MgCdSn2Sb4 (#82); LDA; E_f -0.05 eV/atom